Computed values

According to PBE+D3(BJ), ordered W0.5Mo0.5S2 (Pm) (-2.4% biaxial strain in the (001) plane) has a longest distance from W to its first shell of neighbours of 2.745 Å and a strain normal to the (001) plane of 2.449 %.
According to GGA-PBE, double perovskite strontium zinc tungstate (P21/c) (-0.75% biaxial strain in the (001) plane) has a longest distance from W to its first shell of neighbours of 1.938 Å and a strain normal to the (001) plane of 0.895 %.
At the rVV10 level, WMo3Se4Te4 (Imm2) (+0.75% biaxial strain in the (010) plane) shows a longest distance from W to its first shell of neighbours of 2.773 Å and a strain normal to the (010) plane of -0.429 %.
According to r2SCAN+D3(BJ), WMoS2Te2 (Cm) (+1.5% biaxial strain in the (100) plane) has a longest distance from W to its first shell of neighbours of 2.391 Å and a strain normal to the (100) plane of -1.036 %.
According to GGA-PBEsol, Mo2 W1 (Fmmm) (-1% uniaxial strain along [001]) has a longest distance from W to its first shell of neighbours of 2.728 Å and a mean transverse strain of 0.323 %.
At the GGA-PBEsol level, V1 W3 (Cmmm) (-1% biaxial strain in the (001) plane) shows a longest distance from W to its first shell of neighbours of 3.152 Å and a strain normal to the (001) plane of 0.905 %.
At the GGA-PBEsol level, O5 Ti1 W1 (Amm2) (+1.2% biaxial strain in the (001) plane) shows a longest distance from W to its first shell of neighbours of 1.989 Å and a strain normal to the (001) plane of -0.753 %.
At the rev-vdW-DF2 level, ordered W0.5Mo0.5O3 (P21/m) (+0.75% biaxial strain in the (001) plane) shows a longest distance from W to its first shell of neighbours of 2.066 Å and a strain normal to the (001) plane of -1.133 %.